Simulation summary

* Pd2Hf3Si4 (space group C2/m, #12): rMS-RPBEl density of states N(E) averaged over approximately E_F ± 0.4 eV 0.360 states/eV per atom